DFT results

With AM05, we obtain for Mn3Al5 (space group Cmmm, #65) a density of states N(E) averaged over approximately EF ± 0.4 eV of 0.560 states/eV per atom and a highest spin magnetic moment among all atomic sites of 2.386 μ_B. Calculations on FeIr2Zn (space group R-3m) (spins up-up-down-down) with DFT-LDA (remark: doubtful) yield a density of states N(E) averaged over approximately EF ± 0.4 eV of 0.865 states/eV per atom and a total energy with respect to the ferromagnetically initialised state of 24.72 meV per Fe atom.